The (001) face of MgPb in Pmma, orthorhombic (16.0 Å film) was studied in PBEsol, where its average nearest-neighbor distance equals 3.167 angstrom, its distance between the top and bottom atomic planes of the slab equals 13.32 angstrom and its minimum distance between any two atoms equals 3.151 angstrom. The (100) face of Cd₂ZnS₂Se in I-4m2, tetragonal (6.1 Å film) was studied in PBEsol, where its E_surf equals 0.44 J m⁻².